Calculated properties

Within DFT-r2SCAN, Ga4Pt3PdSr2 [P-4m2, tetragonal] is found to have a perceptual lightness L* of 83, a colour parameter a* of -1, a color parameter b* of 9 and a C*_ab of 9.